Computed values

Within HSE06+D3(BJ), a sheet of GeSSe (-2% equibiaxial in-plane strain) is found to have a theoretical band-gap energy of 0.44 eV.
tsumoite (bismuth monotelluride) (under biaxial strain of -1% in the (0001) plane) was studied in PBE+D3(BJ), where its elastic strain energy equals 1.491 meV atom⁻¹ and its half-trace of the in-plane stress tensor (compression negative) equals -0.657 GPa.
ordered CuSe$_{0.5}$Te$_{0.5}$ (P$\bar{6}$m2) was studied in LDA, where its softest optical mode frequency at q = 0 (negative if unstable) equals 96.61 cm^-1.
Measurements on CdGa2S4 (thiogallate, I-4) find a smallest direct gap of 3.25 eV (300 K, forbidden transition, optical). cadmium thiogallate (Fd$\bar{3}$m) was studied in r2SCAN, where its theoretical E$_g$ (direct) equals 2.141 eV.
PdNi$_2$ZnSb$_4$ (P2/m) (under biaxial strain of -3% in the (100) plane) was studied in MACE-MPA-0 (machine-learned potential), where its elastic strain energy equals 17.46 meV atom⁻¹ and its half-trace of the in-plane stress tensor (compression negative) equals -4.696 GPa.
Zr$_3$SiO$_8$ (R$\bar{3}$m) was studied in PBEsol, where its volumetric mass density equals 5.870 g cm⁻³, its mean nearest-neighbour distance equals 2.045 Å, its lattice parameter a equals 3.565 Å, its unit cell dimension c equals 33.14 Å and its average nearest-neighbor distance at the 8-coordinate Si site equals 2.022 Å.
Within PBEsol, TaMo$_3$C$_4$ (Pm$\bar{3}$m) is found to have a bulk modulus K of 355 GPa.
ordered Sn$_{0.25}$Si$_{0.75}$ (P$\bar{3}$m1) (under biaxial strain of -1% in the (10$\bar{1}$0) plane) was studied in LDA, where its theoretical band-gap energy equals 0.00 eV.